Calculated properties

Compound  Symmetry  Functional  Result
RbK2ZrF7  Cm  r²SCAN+SOC  spin-splitting energy ΔE (VB) 0.00 meV; spin-orbit-induced spin splitting in the conduction band 0.00 meV
NaCoInF6  P-31c  r²SCAN+U  local magnetic moment on Co 2.65 μB
Cu2SbCl6  C2  r²SCAN+U+rVV10  d_NN(Cu–Cl) 2.17 angstrom; d_NN(Sb–Cl) 2.44 angstrom
Pd3InSb8  R-3  r²SCAN+rVV10  C15 -6.4 GPa
paramontroseite VO2  Pnma  hybrid DFT (HSE06)  calculated lowest direct bandgap 2.62 eV
CrIrO4  P2/c  r²SCAN+U  net spin moment 0.17 μB per atom
C13H14N6O2  P-1  r²SCAN+rVV10  Bader partial charge averaged over C sites 0.43 e; Bader partial charge averaged over H sites 0.10 e; Bader partial charge averaged over O sites -1.19 e; Bader partial charge averaged over N sites -0.75 e
A-site-ordered spinel CuInCr4Se8  -  DFT (r2SCAN)  Bader partial charge averaged over Cu sites 0.48 e; Bader partial charge averaged over In sites 1.16 e; Bader partial charge averaged over Cr sites 1.27 e; Bader partial charge averaged over Se sites -0.84 e
NiCu8Zn3  Pm  DFT (r2SCAN)  Ni 3d partial density of states at the Fermi level per eV per Ni atom 0.63; Cu 3d partial density of states at the Fermi level per eV per Cu atom 0.094; Zn 3d partial density of states at the Fermi level per eV per Zn atom 0.009
ZnGaAl4  Cmcm  DFT (r2SCAN)  Al 3p orbital occupancy per atom 2.2; centroid of the occupied Al 3p PDOS (E_F = 0) -4.51 eV
Sr3RhTi2O9  P-3m1  hybrid DFT (HSE06)  calculated lowest direct bandgap 1.39 eV
CsCl-type BaSe  -  r²SCAN+rVV10  mean atoms-in-molecules (AIM) basin volume for Ba 26.5 Å^3; mean atoms-in-molecules (AIM) basin volume for Se 35.2 Å^3